Calculated properties

- RuPt₂AgAu₄ in No. 166: MACE-MPA-0 (machine-learned potential) volume 17.0 Å³ per atom
- Li₂YScTe₄ in No. 65: r2SCAN density 5.048 g/cm³, mean distance to the nearest neighbour 2.919 Å
- K₂ScTlI₆ in No. 146: PBEsol (remark: doubtful) mean electron mass 2.37 electron masses
- PbBeS₂ in No. 166, at 1.5 GPa: PBEsol density of states within about 0.2 eV of the Fermi level 0.101 states/eV per atom
- Sm₂MnIr₂ in No. 12: PBEsol density 12.25 g/cm³, mean distance to the nearest neighbour 2.699 Å, lattice constant a 6.896 Å, lattice constant b 8.780 Å, lattice constant c 6.901 Å, β of the conventional cell 106.3 °
- Sb₂InSn in No. 123, -1% biaxial strain in the (001) plane: r²SCAN-L (remark: doubtful: the k-mesh, or the interpolation on it, may be too coarse) density of states within about 0.2 eV of the Fermi level 0.524 states/eV per atom, mean Fermi velocity 8.162 10⁵ m/s
- Cs₂NaBi in No. 194: r²SCAN+D4 (remark: doubtful) hole mass (harmonic mean over directions) 0.825 m_e
- Al₄GeSb₂Se in No. 121: PBEsol (remark: doubtful) static permittivity 14.3
- Mn₂FeRh₂CoAl₂ in No. 115: PET-OMat-S (machine-learned potential) shear modulus (Hill average) 87.74 GPa, Young's modulus (Hill average) 222.0 GPa, elastic constant C11 295.2 GPa, elastic constant C12 59.85 GPa, elastic constant C13 119.2 GPa, elastic constant C33 232.1 GPa
- WFe₄ in No. 87: PBEsol (remark: doubtful) lowest optical phonon at the zone centre (negative if imaginary) 171.3 cm⁻¹
- LiVTe₂ in No. 194: PET-MAD-S 1.6 (machine-learned potential) lowest optical phonon at the zone centre (negative if imaginary) 36.95 cm⁻¹
- Rh3Ni3Ru2Al8 in P4/mmm, +1% biaxial strain in the (001) plane: HSE06 density of states within about 0.4 eV of the Fermi level 0.245 states/eV per atom, energy relative to the unstrained cell 2.883 meV/atom, mean in-plane stress, positive in tension 3.608 GPa